First-principles data

| crystal | space group | case | functional | remark | result |
|---|---|---|---|---|---|
| zinc-blende ZnSe | - | N–Li complex (N_{Se}–Li_{Zn}), most favourable atomic arrangement for each defect charge | hybrid DFT (HSE06) | the pair may not be bound; not checked against measurements | P_min (q = -2, E_F at VBM), lowest principal value of the elastic dipole tensor P_ij (P > 0 for expansion) -10.7 eV; middle of the three eigenvalues of the elastic dipole P, charge state q = -2, Fermi level pinned at the VBM, P > 0 for expansion -10.7 eV; elastic dipole tensor, max. principal value (q = -2, E_F at VBM, > 0 for expansion) -9.2 eV |
| diamond cubic Si | Fd-3m | S on Si's site next to Te on Si's site, in its lowest form at each charge | DD-r2SCAN | - | P_min (q = +1, E_F at VBM), lowest principal value of the elastic dipole tensor P_ij (P > 0 for expansion) 4.4 eV; middle of the three eigenvalues of the elastic dipole P, charge state q = +1, Fermi level pinned at the VBM, P > 0 for expansion 4.4 eV; elastic dipole tensor, max. principal value (q = +1, E_F at VBM, > 0 for expansion) 14.0 eV |
| sapphire (Al2O3) | - | Ir interstitial, most favourable atomic arrangement for each defect charge | hybrid DFT (HSE06) | the same atoms are lower as another defect; not checked against measurements | P_min (q = +3, E_F at VBM), lowest principal value of the elastic dipole tensor P_ij (P > 0 for expansion) 15.8 eV; middle of the three eigenvalues of the elastic dipole P, charge state q = +3, Fermi level pinned at the VBM, P > 0 for expansion 15.8 eV; elastic dipole tensor, max. principal value (q = +3, E_F at VBM, > 0 for expansion) 60.7 eV |
| wurtzite AlN | No. 186 | H–Be complex (H_{i}–Be_{Al}), most favourable atomic arrangement for each defect charge | DD-r2SCAN | the pair may not be bound; not checked against measurements | P_min (q = -2, E_F at VBM), lowest principal value of the elastic dipole tensor P_ij (P > 0 for expansion) -7.8 eV; middle of the three eigenvalues of the elastic dipole P, charge state q = -2, Fermi level pinned at the VBM, P > 0 for expansion 6.5 eV; elastic dipole tensor, max. principal value (q = -2, E_F at VBM, > 0 for expansion) 6.9 eV |
| wurtzite GaN | - | Li–As complex (Li_{i}–As_{N}), most favourable atomic arrangement for each defect charge | hybrid DFT (HSE06) | not checked against measurements | P_min (q = +1, E_F at VBM), lowest principal value of the elastic dipole tensor P_ij (P > 0 for expansion) 26.0 eV; middle of the three eigenvalues of the elastic dipole P, charge state q = +1, Fermi level pinned at the VBM, P > 0 for expansion 27.4 eV; elastic dipole tensor, max. principal value (q = +1, E_F at VBM, > 0 for expansion) 28.3 eV |
| monoclinic HfO2 | - | N–Ca complex (N_{O}–Ca_{Hf}), most favourable atomic arrangement for each defect charge | DD-r2SCAN | the supercell may bias an open shell's anisotropy; not checked against measurements | lowest principal value of the force dipole tensor at defect charge q = 0 (positive when it dilates the crystal) 1.2 eV; intermediate eigenvalue of the elastic dipole tensor in charge state 0 (positive for lattice expansion) 11.7 eV; elastic dipole tensor, max. principal value (q = 0, > 0 for expansion) 20.0 eV |
| 4H-SiC | - | N–Cl complex (N_{C}–Cl_{C}), most favourable atomic arrangement for each defect charge | DFT (r2SCAN) | not checked against measurements | P_min (q = +2, E_F at VBM), lowest principal value of the elastic dipole tensor P_ij (P > 0 for expansion) 4.1 eV; middle of the three eigenvalues of the elastic dipole P, charge state q = +2, Fermi level pinned at the VBM, P > 0 for expansion 13.0 eV; elastic dipole tensor, max. principal value (q = +2, E_F at VBM, > 0 for expansion) 33.6 eV |
| bixbyite Y2O3 | - | vacancy–Zr complex (V_{O}–Zr_{Y}), most favourable atomic arrangement for each defect charge | hybrid DFT (HSE06) | the supercell may bias an open shell's anisotropy; not checked against measurements | lowest principal value of the force dipole tensor at defect charge q = 0 (positive when it dilates the crystal) -5.0 eV; intermediate eigenvalue of the elastic dipole tensor in charge state 0 (positive for lattice expansion) -2.7 eV; elastic dipole tensor, max. principal value (q = 0, > 0 for expansion) -0.9 eV |